DFT results

| crystal | case | theory | remark | Bader charge of the reacting O atom at the transition state [e] | Bader charge of the reacting Si atom at the transition state [e] | Bader charge of the reacting Mo atom at the transition state [e] | Bader charge of the reacting C atom at the transition state [e] |
|---|---|---|---|---|---|---|---|
| amorphous Al2O3 with 7.2 OH per nm² | reaction O-[C3H9Si]* + Mo(MeCp)(CO)2(NO) → O-Mo(CO)2(NO)* + [C3H9Si]MeCp (Mo(MeCp)(CO)2(NO) = dicarbonyl(methylcyclopentadienyl)(nitrosyl)molybdenum) at a full inhibitor layer of (dimethylamino)trimethylsilane (bound by SiMe3(NMe2) + H* → SiC3H9* + C2H7N; 2.7 per nm²), less one molecule per cell,, 1.11 nm² cell | r2SCAN+rVV10 | one patch of a glass that a learned potential made; the slab has a lower form | -1.61 | 2.90 | 1.68 | -0.33 |